[B3LYP+SOC] Hg2Zn3Se5 in Cm, neutral Zn on the Hg site, 30 atoms per supercell: calculated widest band gap in the vicinity of the Fermi level = 1.354 eV, calculated electronic gap between occupied and empty levels = 1.354 eV
[HSE06 hybrid DFT] SrReO3 in C2/m, vanadium-on-Re substitution, 1 in every 6 substituted: calculated widest band gap in the vicinity of the Fermi level = 1.532 eV, calculated electronic gap between occupied and empty levels = 1.532 eV, net spin magnetisation per cell = 2 μB, largest atomic spin magnetic moment = 0.625 μB
[r2SCAN meta-GGA] lithium hexafluorohafnate in P-31m, neutral F vacancy, 27 atoms per supercell: calculated widest band gap in the vicinity of the Fermi level = 5.767 eV, calculated electronic gap between occupied and empty levels = 1.357 eV
[HSE06 hybrid DFT] NiMn2O4 in Imma, neutral O vacancy (next to 3 Mn and 1 Ni), 28-atom cell: calculated widest band gap in the vicinity of the Fermi level = 1.344 eV, calculated electronic gap between occupied and empty levels = 1.344 eV, net spin magnetisation per cell = 2 μB, largest atomic spin magnetic moment = 4.446 μB
[DFT (PBEsol)] GeSi5 in C222, neutral H interstitial, 48-atom cell (remark: doubtful: it relaxed to a cell whose proportions differ from the given one's by over 8%): calculated widest band gap in the vicinity of the Fermi level = 0.380 eV, calculated electronic gap between occupied and empty levels = 0.000 eV
[HSE06 hybrid DFT] Ba2SnTe3 in P-3m1, neutral Te vacancy (next to 6 Ba), 24 atoms per supercell: calculated widest band gap in the vicinity of the Fermi level = 1.656 eV, calculated electronic gap between occupied and empty levels = 0.000 eV
[HSE06 hybrid DFT] zinc-blende beryllium selenide, I-on-Se substitution, 3.7% I doping: calculated widest band gap in the vicinity of the Fermi level = 3.427 eV, calculated electronic gap between occupied and empty levels = 0.000 eV [experimental value: undoped BeSe (adamantine, F-43m): band gap 4.3 eV (300 K)]
[DD-RSH-CAM] BaCu2O2 in I41/amd: calculated widest band gap in the vicinity of the Fermi level = 3.539 eV, calculated electronic gap between occupied and empty levels = 3.539 eV
[DFT-LDA] double perovskite Ba2CdWO6 in Fm-3m, Ga substituting for Cd, 1 in 4: calculated widest band gap in the vicinity of the Fermi level = 2.714 eV, calculated electronic gap between occupied and empty levels = 0.000 eV
[r2SCAN meta-GGA] V2CdBr6, Hf-on-vanadium substitution in a sheet, 1 in every 10 substituted (remark: doubtful): calculated widest band gap in the vicinity of the Fermi level = 1.254 eV, calculated electronic gap between occupied and empty levels = 0.684 eV
[DFT-LDA] Mg3CdZn2Te6 in P1, Sb-on-Te substitution (site 5 of 6), 1 in every 24 substituted: calculated widest band gap in the vicinity of the Fermi level = 0.963 eV, calculated electronic gap between occupied and empty levels = 0.000 eV
[rev-vdW-DF2] K3TaSeTe3 in R3m: calculated widest band gap in the vicinity of the Fermi level = 1.323 eV, calculated electronic gap between occupied and empty levels = 1.323 eV
[HSE06 hybrid DFT] K2MnCl4Br2 in I4/mmm, Re-on-Mn substitution, 1 in every 4 substituted (remark: doubtful): calculated widest band gap in the vicinity of the Fermi level = 1.063 eV
[DFT (PBEsol)] bismuth orthogermanate in I-43d, Si-on-Ge substitution, 1 in every 6 substituted: calculated widest band gap in the vicinity of the Fermi level = 3.554 eV, calculated electronic gap between occupied and empty levels = 3.554 eV [experimental value: undoped Bi4Ge3O12 (eulytite, I-43d): band gap 4.1 eV (298 K, approximate value)]
[r2SCAN+SOC] Sc3GaAl2N6 in Pm: calculated widest band gap in the vicinity of the Fermi level = 1.337 eV, calculated electronic gap between occupied and empty levels = 1.337 eV
[CAM-B3LYP] In7GaP4As4 in Pmm2, neutral O interstitial, 32-atom cell: calculated widest band gap in the vicinity of the Fermi level = 3.519 eV, calculated electronic gap between occupied and empty levels = 3.519 eV